DFT results

When Rb2CuMnCl6 (I4/mmm) is calculated with PBE, the net spin moment is 0.40 Bohr magnetons per atom.
We ran r²SCAN on Mn2Cu (I4/mmm) and found that its net spin moment is 0.00 Bohr magnetons per atom.
We ran r2SCAN+rVV10 on ThPt2 (I4/mmm) and found that its net spin moment is 0.00 Bohr magnetons per atom.
We ran PBE on LaRhIn2 (Cmcm) and found that its net spin moment is 0.00 Bohr magnetons per atom.
We ran r2SCAN+rVV10 on NbSe2Cl2 (P-1) and found that its net spin moment is 0.00 Bohr magnetons per atom.
We ran vdW-DF3-opt2 on SbTeBr (P3m1) and found that its net spin moment is 0.00 Bohr magnetons per atom.
We ran r²SCAN on CoNS (Pca21) and found that its net spin moment is 0.00 Bohr magnetons per atom.
When Lu(OH)2Br (P21/m) is calculated with r2SCAN+D4, the net spin moment is 0.00 Bohr magnetons per atom.
When HgUSe (I4/mmm) is calculated with PBE, the net spin moment is 1.06 Bohr magnetons per atom.
When Ra2LaPaO6 (C2/m) is calculated with HSE06, the net spin moment is 0.00 Bohr magnetons per atom.
We ran HSEsol on KSbSe2 (P-1) and found that its net spin moment is 0.00 Bohr magnetons per atom.
We ran PBE on Li3Cr5Te8 (P-3m1) and found that its net spin moment is 1.06 Bohr magnetons per atom.
When AuPS4 (C2/m) is calculated with r²SCAN, the net spin moment is 0.00 Bohr magnetons per atom.
We ran r²SCAN on LaPdSn (P-62m) and found that its net spin moment is 0.00 Bohr magnetons per atom.
When La2CdAl3 (Pmm2) is calculated with r²SCAN, the net spin moment is 0.17 Bohr magnetons per atom.
We ran r2SCAN+U on NiNbCl6 (P312) (remark: the magnetic order is undecided) and found that its net spin moment is 0.00 Bohr magnetons per atom.